Calculated properties

formula	functional	remark	adatom adsorption energy E_ads (gas-phase atom as zero, negative if bound) [eV]
one adsorbed Cl atom on an Mo(211) substrate	r²SCAN+rVV10	not checked against measurements; the slab's magnetism may be an artefact	-4.871